Calculated properties

Within r²SCAN, lithium substituting for magnesium (site 2 of 2) in Mg2O4SnZn (Pm) (with 12.5% lithium) is found to have an a of 5.440 Å, a unit-cell parameter b of 3.340 Å, a cell parameter along the c axis of 5.874 Å, an average nearest-neighbor distance at the 4-coordinate dopant site of 2.278 Å and a ΔV_atom/V_atom of -0.814 %.
Within PET-OMat-S (machine-learned potential), the (110) surface of VRuCoGa (P4mm) (6.3 Å film) is found to have an E_surf of 1.82 J m⁻².
AsBa4Mg4O2P3 (Amm2) was studied in SevenNet-l3i5 (machine-learned potential), where its E_form equals -1.38 eV atom⁻¹.
Mg2Pb3S3Se2 (R3m) was studied in PBEsol, where its E_form equals -0.84 eV atom⁻¹.